Computed values

tetragonal Cu2ZnSnS4 (CZTS) (I-4, #82), Pb substitutional on Zn (Pb_Zn), 1 in 4 by GGA-PBEsol → energy of substitution 1.8 eV
trigonal ZnHgMgSe3 (P3m1, #156), Tl substitutional on Hg (Tl_Hg), 1 in 4 by GGA-PBEsol → energy of substitution 0.6 eV
tetragonal NbGaBa2O6 (P4/mmm, #123), F substitutional on O (F_O) (next to 1 Ga and 1 Nb), 1 in 24 by r²SCAN → energy of substitution -0.9 eV
Cr (Im-3m), Y substituting for Cr, 1 in 32 by PET-OMat-S (machine-learned potential) → energy of substitution 3.7 eV
tetragonal CoRh2ScB (P4/mmm, #123), Mn substitutional on Rh (Mn_Rh), 1 in 12 by LDA (remark: doubtful: it includes the strain energy of another functional's geometry) → energy of substitution 1.3 eV
La2Sn2O7 (Fd-3m), Na substituting for Sn, 1 in 8 by HSE (remark: doubtful: it includes the strain energy of another functional's geometry) → energy of substitution 8.6 eV
hexagonal GaV2C (P63/mmc, #194), Mg substitutional on vanadium (Mg_V), 1 in 16 by BEEF-vdW (remark: doubtful: it includes the strain energy of another functional's geometry) → energy of substitution 1.8 eV
rhombohedral Sb (R-3m), Pt substituting for Sb, 1 in 32 by r²SCAN → energy of substitution 0.1 eV
GaAl2P2Sb (Imm2), Sn substituting for Sb, 1 in 5 by GGA-PBEsol → energy of substitution 1.0 eV
monoclinic HgCdMgTe3 (Cm, #8), Cu substitutional on Hg (Cu_Hg), 1 in 6 by LDA (remark: doubtful: it includes the strain energy of another functional's geometry) → energy of substitution 0.7 eV
triclinic Zr7P4 (P-1, #2), Se substitutional on P (Se_P) (site 4 of 4), 1 in 16 by r²SCAN → energy of substitution 0.5 eV
trigonal ZnLaMg (P31m, #157), Ga substitutional on Zn (Ga_Zn) (next to 6 La and 3 Mg), 1 in 9 by SevenNet-0 (machine-learned potential) → energy of substitution -0.7 eV